First-principles data

- amorphous indium gallium zinc oxide with an atomic ratio of In:Ga:Zn = 1:1:2, Zn atom (bonded to 4 O; to 5 O without the defect; 3.08 Å from the defect) at interstitial H (charge -1; as a hydroxyl; nearest metals In at 2.5 Å, In at 2.6 Å, Zn at 2.6 Å, Zn at 2.8 Å and In at 2.9 Å): r²SCAN (remark: such values missed their lab check; a learned potential made the glass; metals trap two of the electrons, and in HSE06 such forms are almost never as stable as charge +1) quadrupole coupling C_Q of ⁶⁷Zn 13.7 MHz, field-gradient asymmetry η 0.49
- amorphous InZnO_x (In/Zn = 1/2), Zn atom (bonded to 5 O at 1.96 to 2.21 Å), defect-free, quenched sample 1: LAK on r2SCAN geometries (remark: such values missed their lab check; a learned potential made the glass) quadrupole coupling C_Q of ⁶⁷Zn 12.9 MHz
- amorphous InGaZnO4, Zn atom (bonded to 4 O; 3.96 Å from the defect) at interstitial H (charge -1; as H on metal; nearest metals Ga at 1.6 Å, Zn at 2.0 Å, Ga at 2.8 Å, In at 3.0 Å and Ga at 3.3 Å): HSE06 on r2SCAN geometries (remark: such values missed their lab check; a learned potential made the glass; usually not the lowest form at this charge; includes a lasting rearrangement of the glass) quadrupole coupling C_Q of ⁶⁷Zn 30.8 MHz
- amorphous InZnO_x (In/Zn = 1/5), Zn atom (bonded to 4 O; 3.63 Å from the defect) at an O vacancy holding one H (charge +1; as H on metal; the missing O was bonded to 1 In and 4 Zn; nearest metals Zn at 1.8 Å, Zn at 2.2 Å, In at 2.2 Å, Zn at 2.6 Å and Zn at 2.7 Å): r²SCAN (remark: such values missed their lab check; a learned potential made the glass) quadrupole coupling C_Q of ⁶⁷Zn -19.2 MHz, field-gradient asymmetry η 0.16
- amorphous indium gallium zinc oxide with an atomic ratio of In:Ga:Zn = 2:3:1, Zn atom (bonded to 4 O at 1.96 to 1.99 Å), defect-free, quenched sample 2: r²SCAN (remark: such values missed their lab check; a learned potential made the glass) quadrupole coupling C_Q of ⁶⁷Zn -19.4 MHz, field-gradient asymmetry η 0.52
- amorphous indium gallium zinc oxide with an atomic ratio of In:Ga:Zn = 1:1:4, Zn atom (bonded to 4 O; 3.81 Å from the defect) at interstitial H (charge -1; as H on metal; nearest metals Ga at 1.6 Å, In at 2.2 Å, Zn at 2.5 Å, In at 3.4 Å and Ga at 3.5 Å): LAK on r2SCAN geometries (remark: such values missed their lab check; a learned potential made the glass; usually not the lowest form at this charge; includes a lasting rearrangement of the glass) quadrupole coupling C_Q of ⁶⁷Zn 14.3 MHz
- amorphous In-Ga-Zn oxide (In:Ga:Zn = 4:2:3), Zn atom (bonded to 4 O; 2.78 Å from the defect) at interstitial H (charge -1; as a hydroxyl; nearest metals In at 2.6 Å, In at 2.8 Å, Zn at 2.8 Å, In at 2.9 Å and Zn at 3.0 Å): HSE06 on r2SCAN geometries (remark: such values missed their lab check; a learned potential made the glass; it may ionize in a larger cell; metals trap two of the electrons, and in HSE06 such forms are almost never as stable as charge +1; the sign means little, as η is near 1) quadrupole coupling C_Q of ⁶⁷Zn 20.1 MHz
- amorphous InZnO_x (In/Zn = 1/3), Zn atom (bonded to 4 O; 3.08 Å from the defect) at an O vacancy holding one H (charge +1; as H on metal; the missing O was bonded to 3 In and 1 Zn; nearest metals Zn at 2.0 Å, In at 2.1 Å, In at 2.2 Å, In at 2.7 Å and Zn at 2.8 Å): r²SCAN (remark: such values missed their lab check; a learned potential made the glass; the sign means little, as η is near 1) quadrupole coupling C_Q of ⁶⁷Zn 14.1 MHz, field-gradient asymmetry η 1
- amorphous indium gallium zinc oxide with an atomic ratio of In:Ga:Zn = 2:2:1, Zn atom (bonded to 5 O at 1.97 to 2.19 Å), defect-free, quenched sample 6: LAK on r2SCAN geometries (remark: such values missed their lab check; a learned potential made the glass) quadrupole coupling C_Q of ⁶⁷Zn -9.7 MHz
- amorphous In-Ga-Zn oxide (In:Ga:Zn = 1:3:6), Zn atom (bonded to 4 O; 3.96 Å from the defect) at an O vacancy (charge 0; the missing O was bonded to 1 Ga and 2 Zn; nearest metals Ga at 1.5 Å, Zn at 1.6 Å, Zn at 2.6 Å, Ga at 2.9 Å and Zn at 3.7 Å): HSE06 on r2SCAN geometries (remark: such values missed their lab check; a learned potential made the glass; includes a lasting rearrangement of the glass) quadrupole coupling C_Q of ⁶⁷Zn -13.5 MHz
- amorphous In-Ga-Zn oxide (In:Ga:Zn = 3:1:2), Zn atom (bonded to 4 O at 1.93 to 2.11 Å), defect-free, quenched sample 7: r²SCAN (remark: such values missed their lab check; a learned potential made the glass) quadrupole coupling C_Q of ⁶⁷Zn -20.3 MHz, field-gradient asymmetry η 0.86
- amorphous InZnO_x (In/Zn = 1/1), Zn atom (bonded to 4 O; 3.97 Å from the defect) at interstitial H (charge -1; as H on metal; nearest metals In at 2.0 Å, In at 2.0 Å, Zn at 2.8 Å, In at 2.9 Å and In at 3.8 Å): LAK on r2SCAN geometries (remark: such values missed their lab check; a learned potential made the glass; usually not the lowest form at this charge; the sign means little, as η is near 1) quadrupole coupling C_Q of ⁶⁷Zn 21.5 MHz
- amorphous In-Ga-Zn oxide (In:Ga:Zn = 2:1:2), Zn atom (bonded to 5 O; to 4 O without the defect; 3.49 Å from the defect) at an O vacancy (charge 0; the missing O was bonded to 1 In and 2 Ga; nearest metals Ga at 1.6 Å, Ga at 1.6 Å, In at 2.7 Å, Ga at 3.2 Å and Zn at 3.3 Å): LAK on r2SCAN geometries (remark: such values missed their lab check; a learned potential made the glass) quadrupole coupling C_Q of ⁶⁷Zn -8.6 MHz
- amorphous In-Ga-Zn oxide (In:Ga:Zn = 1:4:1), Zn atom (bonded to 4 O at 1.87 to 2.07 Å), defect-free, quenched sample 1: LAK on r2SCAN geometries (remark: such values missed their lab check; a learned potential made the glass) quadrupole coupling C_Q of ⁶⁷Zn 26.8 MHz
- amorphous indium gallium zinc oxide with an atomic ratio of In:Ga:Zn = 1:3:2, Zn atom (bonded to 4 O at 1.89 to 2.07 Å), defect-free, quenched sample 1: r²SCAN (remark: such values missed their lab check; a learned potential made the glass) quadrupole coupling C_Q of ⁶⁷Zn 21.9 MHz, field-gradient asymmetry η 0.55
- amorphous Ga-Zn oxide (Ga:Zn = 1:5), Zn atom (bonded to 4 O; 2.11 Å from the defect) at an O vacancy (charge +2; the missing O was bonded to 4 Zn; nearest metals Zn at 2.1 Å, Zn at 2.3 Å, Zn at 2.3 Å, Zn at 2.4 Å and Zn at 2.9 Å): r²SCAN (remark: such values missed their lab check; a learned potential made the glass) quadrupole coupling C_Q of ⁶⁷Zn 41.6 MHz, field-gradient asymmetry η 0.73
- amorphous GaZnO_x (Ga/Zn = 2/1), Zn atom (neighbours O at 1.90, 1.90 and 1.94 Å; nearest metal Zn at 2.97 Å; 2.58 Å from the defect) at an O vacancy (charge +2; the missing O was bonded to 2 Ga and 1 Zn; nearest metals Zn at 2.6 Å, Ga at 2.9 Å, Ga at 3.0 Å, Ga at 3.1 Å and Ga at 3.2 Å): HSE06 on r2SCAN geometries (remark: such values missed their lab check; a learned potential made the glass) quadrupole coupling C_Q of ⁶⁷Zn 47.3 MHz, field-gradient asymmetry η 0.10
- amorphous GaZnO_x (Ga/Zn = 1/1), Zn atom (bonded to 4 O; 3.80 Å from the defect) at an O vacancy (charge +2; the missing O was bonded to 2 Ga and 2 Zn; nearest metals Ga at 1.8 Å, Ga at 2.4 Å, Zn at 2.5 Å, Zn at 2.8 Å and Zn at 2.8 Å): LAK on r2SCAN geometries (remark: such values missed their lab check; a learned potential made the glass; includes a lasting rearrangement of the glass) quadrupole coupling C_Q of ⁶⁷Zn -22.5 MHz